DFT results

1. K₂Li₂SeTe [P4mm], uniaxial [110] strain of +1.2%: DFT (r2SCAN) volume 27.4 Å³ per atom
2. GaIn4As3Sb2 [R3m]: PET-MAD-S 1.6 (machine-learned potential) formation energy -0.31 eV per atom
3. hexagonal InGaO₃ [P6₃/mmc]: DFT (r2SCAN) (remark: without LO-TO splitting) highest zone-center phonon frequency 674 cm⁻¹
4. KScSe₂ [P3̄m1]: PBEsol on HSE06 bands+SOC hole mobility at 300 K (mean over directions) 45.72 cm²/(V s), hole mobility at 300 K (in the basal plane) 63.34 cm²/(V s), hole mobility at 300 K (along c) 10.49 cm²/(V s)